{"compound": "BaAu2SiTe4", "space_group": "I222", "method": "HSE", "calculated smallest direct gap [eV]": 1.025, "hole mass (harmonic mean over directions) [m_e]": 0.408}
{"compound": "SnSi2Ge3", "space_group": "Cm, no. 8", "system": "+2% biaxial strain in the (001) plane", "method": "r²SCAN", "calculated smallest direct gap [eV]": 0.712}